FrBe2BO3F2 (R32, no. 155)
functional: r²SCAN
electron mass (in the ab plane): 0.45 m_e
electron mass (along c): 0.47 m_e

La2NCl3 (Ibam, no. 72)
functional: r²SCAN
electron mass (along a): 0.89 m_e
electron mass (along c): 2.6 m_e
electron mass (along b): 3.8 m_e

C6H18N4O6 (P21/c)
functional: r²SCAN+rVV10
electron mass (at 24° from [101]): 4.8 m_e
electron mass (at 11° from [10−1]): 8.2 m_e
electron mass (along b): 31 m_e

Ru3Ti2As2 (R3m, no. 160)
functional: r²SCAN
electron mass (in the ab plane): 0.97 m_e
electron mass (along c): 0.57 m_e

C25H27N3O4 (P1, no. 1)
functional: r²SCAN+rVV10
electron mass (along a): 3.7 m_e

C6H2KN3O7 (P21/m, no. 11)
functional: r²SCAN+rVV10
electron mass (along b): 5.2 m_e
electron mass (at 14° from a): 5.5 m_e
electron mass (at 14° from the normal to the ab plane): 11 m_e

Fe2Mg3O7 (Cmc21, no. 36)
functional: r²SCAN+U
electron mass (along c): 10 m_e
electron mass (along a): 17 m_e
electron mass (along b): 47 m_e

C8H12O8Si (P-421c, no. 114)
functional: r²SCAN+rVV10
electron mass (in the ab plane): 3.3 m_e
electron mass (along c): 1.9 m_e

PaCaO2N (I4/mcm, no. 140)
functional: r²SCAN
electron mass (in the ab plane): 2.6 m_e
electron mass (along c): 9.3 m_e

CuK5As2 (R-3m, no. 166)
functional: r²SCAN+rVV10
electron mass (in the ab plane): 0.26 m_e
electron mass (along c): 0.23 m_e

Ba2H3At (P-3m1, no. 164)
functional: r²SCAN
electron mass (in the ab plane): 0.73 m_e
electron mass (along c): 0.44 m_e

CsYP2Se7 (C2)
functional: r²SCAN+rVV10
electron mass (at 9° from the normal to the bc plane): 0.30 m_e
electron mass (along b): 0.49 m_e
electron mass (at 9° from c): 3.0 m_e

Cs4GeCl6 (R-3c, no. 167)
functional: r²SCAN+rVV10
electron mass (in the ab plane): 1.1 m_e
electron mass (along c): 1.3 m_e

Pu2AgNa3Se6 (C2/m, no. 12)
functional: r²SCAN+rVV10
electron mass (along a): 5.8 m_e
electron mass (along b): 16 m_e

HfTiON2 (I4mm)
functional: r²SCAN
electron mass (in the ab plane): 0.28 m_e

C14H11ClN2O (P-1, no. 2)
functional: r²SCAN+rVV10
electron mass (at 17° from the normal to the ab plane): 2.1 m_e
electron mass (at 22° from [1−10]): 10 m_e
electron mass (at 17° from a): 36 m_e